Li3Y3Pd2PtSi3 (Cc, no. 9) / PET-OMAD-S (machine-learned potential) / shear modulus (Hill average) 28.63 GPa / Young's modulus (Hill average) 78.47 GPa / highest zone-centre vibration of the computed cell 375.1 cm⁻¹ / energy relative to the Imm2 order 0.020 meV/atom / Poisson's ratio (Hill average) 0.371 / longitudinal speed of sound in a polycrystal 4.597 km/s